DFT results

crystal & symmetry & theory & static dielectric constant κ \\
\hline
Ba₄O₉Ta₂ & P6₃/m & PBEsol & 18 \\